First-principles data

According to r²SCAN+rVV10, BiSb2 (C2/m, monoclinic) has a color coordinate L* of 79, a colour parameter a* of 1, a CIELAB b* (+ yellow, − blue) of -3 and a colour coordinate C* (CIELAB) of 3. According to r²SCAN, Ru3Mg3Ge2Si (P-62m, hexagonal) has a modulus of rigidity (G) of 69.8 GPa, a Young's modulus of elasticity of 181 GPa, a Poisson's ratio ν of 0.29, a ρ_calc of 6.80 g cm⁻³, a hydrostatic bulk modulus of 142 GPa and an elastic anisotropy index Aᵁ of 0.21. At the r²SCAN+rVV10 level, AgLa2Sb4 (P-4m2, tetragonal) shows a color coordinate L* of 67, a colour parameter a* of 3, a CIELAB b* (+ yellow, − blue) of -4 and a colour coordinate C* (CIELAB) of 5. At the r²SCAN+rVV10 level, ordered Hg0.5Zn0.5Se (R3m, rhombohedral) shows a B/G ratio of 3.15, a longitudinal sound velocity of 3.48 km/s, a v_t of 1.65 km/s, an average sound velocity of 1.85 km/s, a Debye temperature θ_D of 187 K and a κ_min of 0.43 W/(m K). According to r²SCAN, GaZn4La2Si3 (P-4m2, tetragonal) has an unscreened plasma energy of the conduction electrons of 4.06 eV, a minimum principal-axis bare plasma energy ħω_p,min of 2.49 eV, an energy of the lowest-lying plasmon of 14.10 eV, a solar absorptance of an opaque sample of 41 %, a daylight transmission at 10 nm thickness of 18 % and a spectral width of the indefinite-permittivity range of 0.00 eV. According to r²SCAN, LaC2BrO6 (C2/c, monoclinic) has a theoretical band-gap energy of 3.79 eV. At the r²SCAN shifted to the HSE06 gap level, CaLaMgAl2Si3O13H (P21/m, monoclinic) shows a refractive index at 589 nm for light polarized almost perpendicular to the bc plane of 1.69, a refractive index for 589 nm light polarised parallel to the b-axis of 1.69 and a refractive index at 589 nm at 6° to the c axis of 1.71. At the r²SCAN+rVV10 level, Rb2ThCl4F2 (C2/m) shows a first-neighbor distance r(Th–F) of 2.15 Å, a first-neighbor distance r(Th–Cl) of 2.73 Å and a first-neighbor distance r(Rb–F) of 2.80 Å.